Computed values

Formula	Space group	Case	Functional	Remark	Result
double perovskite UCoSr₂O₆	-	-	r2SCAN+U	-	phonon free energy at 50 K 52 meV atom⁻¹; phonon free energy at 100 K 49 meV atom⁻¹; phonon free energy at 200 K 37 meV atom⁻¹; phonon free energy at 298 K 16 meV atom⁻¹; phonon free energy at 600 K -88 meV atom⁻¹; phonon free energy at 1000 K -283 meV atom⁻¹
BaAsO₃	P1	-	r2SCAN	-	dimensionless Fröhlich coupling strength for electrons 5.22; polaron binding energy E_pol (electron) 219 meV; Fröhlich coupling constant α for holes 10.6; mean polar LO phonon energy 38 meV
ZrGeTe₃Se	Cmc2₁	-	r2SCAN+rVV10 and r2SCAN	signs depend on the cell's orientation	piezoelectric strain constant d15 7.6 pC/N; piezoelectric strain constant d24 10.5 pC/N; piezoelectric strain constant d31 -2.4 pC/N; piezoelectric strain constant d32 14.4 pC/N; piezoelectric strain constant d33 -1.9 pC/N
SrSiB₂O₆	R3̄	T = 600 K	r2SCAN	-	lattice contribution to the thermal conductivity parallel to a 7.1 W/(m K); lattice contribution to the b-axis thermal conductivity 7.1 W/(m K); lattice thermal conductivity along [001] 3.1 W/(m K)
chalcopyrite CuBS₂	-	-	r2SCAN	-	square root of the per-axis mean-square displacement (MSD) of Cu at 298 K 0.093 angstrom; square root of the per-axis mean-square displacement (MSD) of B at 298 K 0.075 angstrom; square root of the per-axis mean-square displacement (MSD) of S at 298 K 0.069 angstrom
NaCl-type erbium bismuthide	-	-	HSE06	-	intrinsic thermopower at 300 K with a scattering rate proportional to the density of states -1 μV K⁻¹; intrinsic thermopower at 600 K with a scattering rate proportional to the density of states -1 μV K⁻¹; intrinsic thermopower at 900 K with a scattering rate proportional to the density of states 0 μV K⁻¹
Ta₂Ni₄O₉	P3̄c1	T = 300 K	r2SCAN+U	-	upper cut-off frequency enclosing 50% of the integrated spectral thermal conductivity κ(ω) 59 cm^-1; upper cut-off frequency enclosing 90% of the integrated spectral thermal conductivity κ(ω) 121 cm^-1
hexagonal sodium antimonide	-	holes	r2SCAN + SOC	The undoped crystal's own electrons and holes change the coefficient by 10 μV/K or more up to 10¹⁸ per cm³ at 900 K, and the second set's often at heavier doping and lower temperature too. Those values hang on the gap, and on giving electrons and holes the same relaxation time. r2SCAN usually makes a gap too narrow. HSE06 gives these bands a gap of 0.85 eV	maximum PF/τ at 300 K with a Seebeck coefficient of at least 100 μV/K in magnitude 7.1 ×10¹⁰ W/(m K² s)